First-principles data

| Formula | Symmetry | Method | Remark | Alloy formation enthalpy from the P-3m1 parent compounds Zr2N2Te and Zr2N2S [meV per atom] |
|---|---|---|---|---|
| Zr6N6TeS2 | P-31m | WC | doubtful: it includes the strain energy of another functional's geometry | 45.90 |